Calculated properties

formula & space group & theory & formation energy [eV per atom] \\
\hline
NaLuO2 & R-3m & DFT-PBEsol & -2.9 \\
Cs2Se & I4/mmm & rev-vdW-DF2 & -1.0 \\
Tl3AsS3 & R3m & r²SCAN+rVV10 & -0.4 \\
FeIrCl6 & P-31m & r²SCAN+U+rVV10 & -0.8 \\